Computed values

With PET-MAD-S 1.6 (machine-learned potential), we obtain for Ga$_5$InN$_4$As$_2$ (P3m1, No. 156) a heat of formation of -0.26 eV/atom. With r2SCAN meta-GGA, we obtain for GeSi$_{11}$ (P3m1, No. 156) a heat of formation of 0.00 eV/atom. With PET-OMat-S (machine-learned potential), we obtain for Cd5S4Te (I-4m2) a heat of formation of -0.59 eV/atom. Calculations on orthorhombic tin monosulfide (Pnma, No. 62) with PET-MAD-S 1.6 (machine-learned potential) (remark: doubtful: it includes the strain energy of another functional's geometry) yield a heat of formation of -0.51 eV/atom. As measured, it has a formation enthalpy of -100 kJ/mol (298 K).